Formula & System & Theory & Nearest-neighbour Cu–W spacing (minimum) [angstrom] & net atomic charge of the Cu solute from Bader analysis [e] & Segregation-induced normal expansion of the grain boundary, relative to the undecorated boundary [angstrom] \\
\hline
Cu at the symmetric Σ3 (111)[1$\bar{1}$0] tilt GB in body-centered cubic W & interstitial solute, N/A = 2.87 nm⁻² & r2SCAN meta-GGA & 2.33 & -0.58 & 0.31 \\